Calculated properties

Within DFT-r2SCAN, Ag3 Cu1 Y1 Zn2 in Fmm2 is found to have an Ag–neighbour distance averaged over the 11 closest atoms of 2.866 angstrom.